DFT results

| Crystal | Space group | Method | Result |
|---|---|---|---|
| K₃Ga₂As₂ | Immm | r2SCAN+rVV10 | imaginary part of the interband dielectric function at 3 eV 7.3; imaginary part of the interband dielectric function at 5 eV 6.0 |
| plutonium selenide (PuSe) | R-3m | r2SCAN meta-GGA | imaginary part of the interband dielectric function at 3 eV 4.5; imaginary part of the interband dielectric function at 5 eV 4.6 |
| Mg₄IrIn₃ | P4/mmm | r2SCAN meta-GGA | imaginary part of the interband dielectric function at 3 eV 9.5; imaginary part of the interband dielectric function at 5 eV 2.9 |
| InSb-IV | Cmcm | r2SCAN+rVV10 | imaginary part of the interband dielectric function at 3 eV 14; imaginary part of the interband dielectric function at 5 eV 4.6 |
| Ti₆Nb₂Al | C2/m | r2SCAN meta-GGA | imaginary part of the interband dielectric function at 0.5 eV 122; imaginary part of the interband dielectric function at 0.75 eV 66; imaginary part of the interband dielectric function at 1 eV 49; imaginary part of the interband dielectric function at 1.25 eV 40; imaginary part of the interband dielectric function at 1.5 eV 30; imaginary part of the interband dielectric function at 2 eV 22 |
| Nb₃MoGa₂C₂ | P3m1 | r2SCAN meta-GGA | imaginary part of the interband dielectric function at 0.5 eV 34; imaginary part of the interband dielectric function at 0.75 eV 35; imaginary part of the interband dielectric function at 1 eV 35; imaginary part of the interband dielectric function at 1.25 eV 32; imaginary part of the interband dielectric function at 1.5 eV 19; imaginary part of the interband dielectric function at 2 eV 17 |
| GaMo₃Te₃ | P6₃/m | r2SCAN+rVV10 | imaginary part of the interband dielectric function at 3 eV 20; imaginary part of the interband dielectric function at 5 eV 14 |
| SrIrGa₂ | R-3m | r2SCAN meta-GGA | imaginary part of the interband dielectric function at 3 eV 5.2; imaginary part of the interband dielectric function at 5 eV 5.1 |
| Zr₃Ni₄Ge₂Si₂ | Immm | r2SCAN meta-GGA | imaginary part of the interband dielectric function at 3 eV 14; imaginary part of the interband dielectric function at 5 eV 11 |
| Ru2AuGa3 | P4/mmm | r2SCAN meta-GGA | imaginary part of the interband dielectric function at 3 eV 11; imaginary part of the interband dielectric function at 5 eV 11 |
| Sc3ZrBi4 | Cmmm | r2SCAN+rVV10 | imaginary part of the interband dielectric function at 3 eV 17; imaginary part of the interband dielectric function at 5 eV 8.5 |
| Y₆Bi₃SbTe₂ | C2/m | r2SCAN+rVV10 | imaginary part of the interband dielectric function at 0.5 eV 2.1; imaginary part of the interband dielectric function at 0.75 eV 0.56; imaginary part of the interband dielectric function at 1 eV 1.1; imaginary part of the interband dielectric function at 1.25 eV 3.9; imaginary part of the interband dielectric function at 1.5 eV 4.8; imaginary part of the interband dielectric function at 2 eV 7.7 |